r2SCAN run on InGa3AsPSb2 (Cm), (010) surface, 4.2 Å film (remark: doubtful: it includes the strain energy of another functional's geometry) finished: E_surf = 0.45 J m⁻²
PET-OMat-S (machine-learned potential) run on magnesium lanthanum titanium oxide (MgLa₂TiO₆) (R3̄), (112̄0) face, film 8.4 angstroms in thickness finished: E_surf = 0.90 J m⁻²
PET-OMAD-S (machine-learned potential) run on CN₂Ti₃ (001) surface (I4/mmm), film 12.7 angstroms in thickness finished: E_surf = 1.26 J m⁻²
LDA run on Hg2SSe (P63mc), (10-10) surface, 7.5 Å film finished: E_surf = 0.38 J m⁻²
PBE run on ordered Ta₀.₅Nb₀.₅C (110) surface (P4/mmm), film 8.9 angstroms in thickness (remark: doubtful: it includes the strain energy of another functional's geometry) finished: E_surf = 1.47 J m⁻²
r2SCAN run on Ta2Si (I4/mcm), (101) surface, 9.7 Å film (remark: doubtful: it includes the strain energy of another functional's geometry) finished: E_surf = 2.74 J m⁻²
PET-MAD-S 1.6 (machine-learned potential) run on ordered LiCl₀.₅Br₀.₅ (112̄0) surface (P3m1), film 16.0 angstroms in thickness finished: E_surf = 0.21 J m⁻²
vdW-DF run on CaPd2As2 (I4/mmm), (100) surface, 8.6 Å film (remark: doubtful: it includes the strain energy of another functional's geometry) finished: E_surf = 0.75 J m⁻²